Gd2Zn2SbAsO2 (space group P4mm) was studied in DFT-r2SCAN, where its As 4p orbital occupancy per atom equals 4.4, its As 4p-band center vs. VBM (occupied states) equals -3.12 eV, its O 2p orbital occupancy per atom equals 4.8 and its O 2p-band center vs. VBM (occupied states) equals -4.71 eV.